DFT results

| crystal | space group | theory | formation energy from the elements [eV per atom] |
|---|---|---|---|
| YAlPAs | R3m | MACE-MPA-0+D3(BJ) (machine-learned potential) | -0.65 |